Calculations on Ir(CH3C(O)CHC(CH2)O)(acac)2 adsorbed on Ir(100) (acac: acetylacetonate) with rev-vdW-DF2 yield a shortest iridium-iridium bond from adsorbate to surface of 2.56 Å, a minimum bond length from adsorbed-species carbon to surface iridium of 2.14 Å, a minimum bond length from adsorbed-species oxygen to surface iridium of 2.08 Å, a longest intra-adsorbate C-C bond length of 1.52 Å, a longest intra-adsorbate Ir-O bond length of 2.01 Å and a longest intra-adsorbate C-O bond length of 1.42 Å.